Calculated properties

Calculations on the (001) facet of CuZrLa in Cmcm, no. 63 (t_film = 12.3 Å) with PET-MAD-S 1.6 (machine-learned potential) yield a surface energy of 1.25 J/m².
With r2SCAN+SOC, we obtain for the (100) facet of AuCuCs2Cl6 in I4/mmm, no. 139 (t_film = 3.6 Å) a surface energy of 0.18 J/m².